Calculated properties

According to HSE06 on r²SCAN geometries, a Ga atom (bonded to 4 O; 2.31 Å from the defect) at an O vacancy holding two H (charge +2; as one H on metal and a hydroxyl; the missing O was bonded to 3 Ga; nearest metals Ga at 1.9 Å, Ga at 2.2 Å, Ga at 2.3 Å, In at 3.5 Å and Ga at 3.7 Å) in amorphous In-Ga-O with In:Ga = 1:5 (remark: such values missed their lab check; a learned potential made the glass) has a quadrupole coupling C_Q of ⁷¹Ga of 29.0 MHz.
At the PW6B95-D3(BJ)//ωB97X-D3(BJ) level, the entrance-channel complex of the protolysis SnCl4(g) + (CH3)3CNH2(g) → Sn((CH3)3CNH)Cl3(g) + HCl(g) (singlet spin state) (remark: not checked against measurements) shows an enthalpy at 298 K relative to the separated reactants of -63.1 kJ/mol.
At the r²SCAN+rVV10 level, the reaction P=O + HCl → P(Cl)-OH of one molecule with one P=O bond in PSG with a 1:8 P:Si atomic ratio (modeled as Si32P4O74) (at one 1.45 Å bond picked for a low transition state and for a low product, with the attacked P bonded to 4 O, and the double bond's O to 1 P, in the product) (remark: the glass is a bond-switching model) shows a Bader charge of the attacked P of 3.60 e, a Bader charge of the double bond's O of -1.41 e, a Bader charge of the molecule's Cl of -0.60 e and a Bader charge of the transferred H of 0.68 e.
At the r²SCAN+rVV10 level, the band of the symmetric Ge-H stretch of GeH3 bonded to Ge (one mode per cell) at the reacting site after the step GeH4(g) → GeH3* + H* (at two bonded surface atoms (bare Ge and bare Ge)) on Si(110) with adsorbed H covering the rest of the surface (cell covering 1.3 square nanometres) (remark: the product may have lower forms) shows a harmonic wavenumber of 2114 cm-1, an anharmonic wavenumber (Morse estimate) of 2036 cm-1 and a harmonic wavenumber with D in place of H of 1499 cm-1.
At the r²SCAN ΔSCF on r²SCAN+rVV10 geometries level, an S atom (bonded to 4 F, and to Cu of the surface) of intact adsorbed SF4 on bare Cu(111) slab (surface concentration Γ = 1.14 nm⁻²) (remark: not checked against measurements) shows a core-level S 2p3/2 binding-energy shift (relative to S bonded to 4 F in gaseous SF4, after adding the adsorbate-free surface's work function) of -4.68 eV, an initial-state part of the S 2p3/2 shift (relative to S bonded to 4 F in gaseous SF4, after adding the adsorbate-free surface's work function) of 0.22 eV and a final-state (screening) part of the S 2p3/2 shift (relative to S bonded to 4 F in gaseous SF4, after adding the adsorbate-free surface's work function) of -4.90 eV.
According to r²SCAN ΔSCF, an O atom (neighbours Ga at 1.79 Å (which has 4 O), Ga at 1.81 Å (5 O), Zn at 2.03 Å (4 O)) in amorphous Ga-Zn-O with Ga:Zn = 1:1 (quenched structure 3, no defects) (remark: not checked against measurements; a learned potential made the glass) has a core-level O 1s binding-energy shift (relative to its element's mean in the defect-free film) of -0.67 eV.
At the r²SCAN level, hydrogen interstitial (H_i) in a-In-Sn-Zn-O with In:Sn:Zn = 4:1:1 (150-atom model no. 4, EF = E_CBM, chemical potential from ½H2) (remark: a learned potential made the glass; not checked against measurements; the trap may ionise in a larger cell; includes a lasting rearrangement of the glass) shows a formation energy at the most stable site (charge -1, as a hydroxyl beside two trapped electrons) of 0.71 eV.
At the PBEsol on r²SCAN+rVV10 geometries level, a freestanding polar orthorhombic (Pmn2_1) HfO2 (011) slab with 5 cation layers (indexed on a 3.4 × 5.1 × 3.8 Å cell, with 2 × (O replaced by 2 F) on each face per 43 Å² cell, faces named by its polarization as cut) (remark: not checked against measurements) shows an energy of the crystal that it was cut from relative to the bulk monoclinic (P21/c) phase of 115.1 meV per cation.
According to HSE06 ΔSCF on r²SCAN geometries, Ga on Si's site next to interstitial C in 4H-SiC in P63mc (4H polytype, charge -1, on the Si site with 4 C at 1.88 to 1.89 Å and the C site with 4 Si at 1.88 to 1.90 Å, atom: Si with 5 C at 1.86 to 1.94 Å, 1.9 Å from the defect) (remark: such values missed their lab check; the frozen core may make Si's shifts 10 to 20% too large) has a core-level Si 2p binding-energy shift (relative to the same site in the perfect crystal) of -0.64 eV and a core-level Si 2p binding-energy shift (relative to the mean over Si's sites in the perfect crystal) of -0.62 eV.
According to GGA-PBEsol, the band of the up-and-down vibration of H bonded to three Ru (mixed with the in-plane vibration of H bonded to three Ru; 3 modes per cell) at the reacting site after the step SiH3* → SiH2* + H* (earlier: SiH4 dissociates at its bond to H) on bare ruthenium (0001) substrate (cell covering 1.0 square nanometres) (remark: not checked against measurements; other bonds also changed, which the equation doesn't show; the product may have lower forms) has an infrared intensity (per cell, field normal to the surface) of 0.0 km/mol.
According to ωB97X-D3(BJ), gaseous Co(CO)(NO)(PMe3)⁺ (doublet, cation of: carbonyl(nitrosyl)(trimethylphosphine)cobalt) has a Co-C distance (center to ligand) of 1.934 Å, a Co-N distance of 1.757 Å, a Co-P distance of 2.313 Å, a C-Co-N angle of 127 degrees, a C-Co-P angle of 101 degrees and a N-Co-P angle of 132 degrees.
According to r²SCAN+rVV10, the band of the torsion of OH bonded to Si (one mode per cell) at the reacting site after the step Hf-O-H* + TiCl4 → Hf-O-TiCl3* + HCl (earlier: HfCl4 binds at O-H and loses Cl as HCl, then H2O replaces the grafted group's Cl with OH, releasing HCl (three times)) on OH-terminated α-cristobalite SiO2(101) with 4.9 single Si-OH groups per nm² (cell covering 1.6 square nanometres) (remark: such values missed their lab check in r2SCAN+rVV10; the product may have lower forms; less sure, as it couples to atoms that were held) has a harmonic wavenumber of 517 cm-1.
At the RPBE//rev-vdW-DF2 level, Ni(cyclo[CCHCHCHCH])(NO) adsorbed on Ni-terminated δ-Ni2Si(100) (axes b < a < c) precovered with 15.3 Si per nm² (1.05 nm² cell) (remark: the same calculation in rev-vdW-DF2 missed its lab check on clean surfaces; the surface itself rearranges; an adsorbed state may be short-lived) shows a formation energy (against Ni(s), CH4(g), NH3(g), H2O(g) and H2(g)) of 8.82 eV.
At the r²SCAN+rVV10 on rescaled rev-vdW-DF2 geometries level, hydrogen ingress at the stepped (211) face of rhodium (hydrogen at 1.4 atoms per nm², moving from its lowest energy minimum at depths up to 2.15 Å to its lowest at depths of 2.15 to 4.3 Å) (remark: the same calculation in rev-vdW-DF2 missed its lab check; the slab may have a lower magnetic state) shows an overall barrier (without zero-point energy) of 0.56 eV.
According to optB88-vdW on rev-vdW-DF2 geometries, an ordered monolayer of the amine C4H11N (R-NH2 → RNH2*, R = butyl) on pristine (110) surface of rutile TiO2 (remark: this kind of calculation missed its lab check; sensitive to the slab's thickness; at one density or more, not every molecule is bonded to the surface) has a packing density with the lowest energy per molecule (out of 2.61, 3.49 and 5.23) of 2.61 molecules/nm².
According to RPBE-D3(0) on r²SCAN+rVV10 geometries, one CO2 molecule on free-standing monolayer h-BN with a 16-atom hole (four rings, fused as in pyrene) whose 10 rim atoms each carry one H (the relaxed defect's two sides differ, and one is called the upper) (remark: r2SCAN+rVV10 missed its lab check on the few such cases measured; partly strain, at r2SCAN+rVV10's lattice constant) has a barrier to pass through the sheet from its physisorption well on the upper side of 0.046 eV.
According to binary-encounter-Bethe (BEB) theory on G0W0 levels//ωB97X-D3(BJ), gaseous Nb(O)Me3 (name: trimethyloxoniobium) (remark: not checked against measurements) has an electron-impact ionization rate coefficient (Maxwellian electrons, kT = 2 eV) of 3.7e-16 m³/s, an electron-impact ionization rate coefficient (Maxwellian electrons, kT = 3 eV) of 3.3e-15 m³/s, an electron-impact ionization rate coefficient (Maxwellian electrons, kT = 5 eV) of 2.2e-14 m³/s and an electron-impact ionization rate coefficient (Maxwellian electrons, kT = 10 eV) of 1.2e-13 m³/s.
At the ωB97M-V/SMD//B3LYP-D4 level, Si(SiH3)F2-H + H3O⁺ (aq), acid hydrolysis of the Si-H bond (Si cluster) (with 3 extra explicit water molecules and 1 M etchant, via an associative route) (remark: this method missed its lab check; probably too high, as the hydronium must stay beside the bond) shows an electronic energy of the reactant complex relative to the separated reactants of -24.1 kJ/mol, an electronic energy of the first intermediate relative to the separated reactants (adduct) of -17.8 kJ/mol, an electronic energy of the second transition state relative to the separated reactants (H transfer) of 2.8 kJ/mol, an electronic energy of the second intermediate relative to the separated reactants (adduct) of 2.7 kJ/mol, an electronic energy of the third transition state relative to the separated reactants (Si-H breaks and H transfer) of 43.2 kJ/mol and an electronic energy of the product complex relative to the separated reactants of -83.5 kJ/mol.
According to HSE06//r²SCAN+rVV10, the removal of one surface atom as SiCl4(g) on β-Si3N4(0001) bearing 6.0 OH and 6.0 NH per nm², following the adsorption of 4.0 HCl per nm² (simulation cell with a 1.50 nm² cross-section parallel to the surface) (remark: not checked against measurements; a rebuilt layer, which a real surface needn't reach; an upper bound; the starting surface has a lower form) has a removal energy (at the easiest site found, with any ligands taken from the surface) of 4.14 eV.
At the PBE0-D3(BJ)//ωB97X-D3(BJ) level, the gas-phase dissociative ionization e⁻ + S(OtBu)2 → S(OtBu) + OtBu⁺ (rearranged) + 2 e⁻ (remark: not checked against measurements) shows a thermochemical threshold energy at 0 K of 8.54 eV.
According to HSE, F on O's site in amorphous In-Ga-Zn oxide (In:Ga:Zn = 2:3:1) (mean over 7 sites with 1 In + 1 Ga around the defect's anion, Fermi level at the conduction band minimum, against ½F2 and ½O2) (remark: a learned potential made the glass; not checked against measurements; some of its traps are shallow in r2SCAN, and may ionise in a larger cell) has a formation energy (charge -1) of 0.77 eV.
According to PBEsol on r²SCAN geometries, Sb migration by the vacancy mechanism in TiSi2 in Cmcm (on Si's site, paired with a vacancy of Si, axes a < c < b, rich limits set by the pure elements or spontaneous vacancies, ignoring other compounds) (remark: the same calculation in r2SCAN missed its lab check; diffusion in real samples may be far faster) has an activation energy of diffusion with equilibrium vacancies (Ti-rich) of 0.43 eV and an activation energy of diffusion with equilibrium vacancies (Si-rich) of 1.44 eV.
According to r²SCAN, missing O atom with 2 F atoms added, near the boundary of amorphous La2O3 on amorphous HfO2 (depth in a-HfO2 = 0.5 Å, relative to interface 1) (remark: one site in one model; one charge is only metastable; the glass itself may hold the carrier; includes a wider rearrangement of the stack; its depth differs with its charge; the same calculation in HSE06 missed its lab check) has a transition level above valence band of amorphous La2O3 (+1/0) of -0.26 eV.
According to HSE06-D3(BJ)//r²SCAN+rVV10, the reaction Cr(acac)2* + F* + Hacac(g) → Cr(acac)3* + HF(g) at a top Cr atom (originally bonded to 5 F) on CrF3(01-12), fivefold site (simulation cell with a 1.27 nm² cross-section parallel to the surface) (remark: not checked against measurements; a state may be metastable; crowded by its periodic images) has a reaction energy of the ligand's uptake of 1.73 eV.